Calculated properties

Calculations on Be_Zn at the (0001) I2 stacking fault in hexagonal ZnO [P63mc, no. 186] (in the q = 0 charge state) with r2SCAN yield a Bader charge of Be (on the site nearest the fault plane) of 1.77 e, a distance from Be to its nearest atom (on the site nearest the fault plane) of 1.697 Å, a Bader charge of Be (far from the fault) of 1.77 e, a distance from Be to its nearest atom (far from the fault) of 1.693 Å and a relaxation volume (far from the fault) of -12.3 Å³.
Calculations on (111) cleavage through a layer of substitutional Be on Cu sites in cubic Cu [Fm-3m, no. 225] (Be in the uncleaved crystal, Be areal density 4.52 nm⁻², i.e. 1 per 4 primitive 2D cells, uncharged cell, interlayer spacing 2.06 Å at the cut) with r2SCAN yield a Bader charge of Be of 1.15 e, a shortest Be-Cu distance of 2.476 Å and an expansion normal to the sheet of -0.06 Å.
With r2SCAN, we obtain for a complex of an O monovacancy and a F dopant on an O site (V_O–F_O) in bromellite (BeO) (charge +1, atom: Be with 2 O at 1.60 Å and 1 F at 2.09 Å, 1.4 Å from the defect) a Bader charge of Be (ground state) of 0.37 e and a change in the Bader charge of Be (from the perfect crystal) of -1.35 e.
Calculations on substitutional Be on the Ga site at the (111) intrinsic stacking fault in cubic GaAs [F-43m, no. 216] (in the q = -1 charge state) with r2SCAN (VASP) yield a Bader charge of Be (on the site nearest the fault plane) of 1.5 e, a shortest Be-As distance (on the site nearest the fault plane) of 2.297 Å, a displacement of Be off its site (on the site nearest the fault plane) of 0.01 Å, a Bader charge of Be (far from the fault) of 1.5 e, a shortest Be-As distance (far from the fault) of 2.294 Å and a displacement of Be off its site (far from the fault) of 0.00 Å.
Calculations on an extra Be atom in amorphous Al2O3 (charge +2, mean over cells' lowest sites) with r2SCAN (remark: a learned potential made the glass) yield a Bader charge of Be of 1.76 e and a net spin moment of 0 μB.
With r2SCAN, we obtain for Be substituting for Nb at the (112) coherent twin boundary in cubic Nb [Im-3m, no. 229] (translated along the interface relative to the ideal geometry) a Bader charge of Be (on the site nearest the fault plane) of -0.08 e, a distance from Be to its nearest atom (on the site nearest the fault plane) of 2.746 Å, a Bader charge of Be (far from the fault) of -0.12 e, a distance from Be to its nearest atom (far from the fault) of 2.793 Å and a relaxation volume (far from the fault) of -7.4 Å³.
Calculations on Be on Rh's site at the top of the slip by 1/6[11-2] on (111) in Rh [Fm-3m] with r2SCAN yield a Bader charge of Be (on the site nearest the fault plane) of 1.48 e, a distance from Be to its nearest atom (on the site nearest the fault plane) of 2.593 Å, a Bader charge of Be (far from the fault) of 1.50 e, a distance from Be to its nearest atom (far from the fault) of 2.642 Å and a relaxation volume (far from the fault) of -3.7 Å³.
With r2SCAN, we obtain for (10-10) cleavage through a layer of substitutional Be on Al sites in hexagonal AlN [P63mc, no. 186] (wurtzite-type, Be sheet concentration 1.62 nm⁻², i.e. 1 per 4 (1×1) cells of the plane, no net charge, original interplanar gap of 1.79 Å at the cut, each half ending in Al and N, Be at the surface following cleavage and relaxation) a Bader charge of Be of 1.70 e, a shortest Be-N distance of 1.68 Å, a height of Be above the outermost host atom of -0.41 Å and a magnetic moment of Be of 0.00 μB.
Calculations on substitutional Be on the Al site at the (111) intrinsic stacking fault in cubic AlAs [F-43m, no. 216] (in the q = -1 charge state) with r2SCAN yield a Bader charge of Be (on the site nearest the fault plane) of 1.58 e, a distance from Be to its nearest atom (on the site nearest the fault plane) of 2.31 Å, a Bader charge of Be (far from the fault) of 1.58 e and a distance from Be to its nearest atom (far from the fault) of 2.308 Å.
With r2SCAN, we obtain for Be substituting for Ir at the (111) coherent twin boundary in cubic Ir [Fm-3m, no. 225] a Bader charge of Be (on the site nearest the fault plane) of 1.63 e, a distance from Be to its nearest atom (on the site nearest the fault plane) of 2.683 Å, a Bader charge of Be (far from the fault) of 1.63 e, a distance from Be to its nearest atom (far from the fault) of 2.679 Å and a relaxation volume (far from the fault) of -3.7 Å³.